{"compound": "TbSn₃Bi₅", "space_group": "P2/m, #10", "method": "r²SCAN+rVV10", "volume [Å³ per atom]": 30.9}
{"compound": "Mn7Fe16O32", "space_group": "P-1", "method": "r²SCAN+U", "density [g/cm³]": 4.85}